Calculated properties

Crystal; Symmetry; Functional; Remark; Mixing energy relative to Mg₂Pt₅P₂ and Mg₂Pt₅As₂ in the P4/mmm structure [meV per atom]
Mg₂Pt₅AsP; #99; LDA; doubtful: it includes the strain energy of another functional's geometry; 2.944